Computed values

We ran r²SCAN on Ca₅ZnGa₄ (P4/mmm) and found that its formation energy is -0.43 eV per atom.
We ran r²SCAN+rVV10 on CsK₂AuO (P4/mmm) and found that its formation energy is -0.78 eV per atom.